DFT results

When LaIrAs (lanthanum iridium arsenide) in I4_1md is calculated with PBEsol, the magnetic moment is 0.00 Bohr magnetons per atom.
When NaZn2GaTe4 (sodium zinc gallium telluride) in I-42m is calculated with r2SCANh, the magnetic moment is 0.00 Bohr magnetons per atom.